{"formula": "surface-fluorinated monoclinic HfO2(-111) (F areal density 18.3 nm⁻²)", "case": "one impact of a neutral 75 eV Ar atom, normal incidence, aimed 0.1 Å from the highest Hf atom, on a line passing 0.54 Å from an F 1.8 Å above the top and 0.10 Å from an Hf at the top, slab at 0 K", "xc": "r2SCAN molecular dynamics", "remark": "one trajectory, not a mean", "greatest recoil energy of any of the slab's F atoms [eV]": 36.66}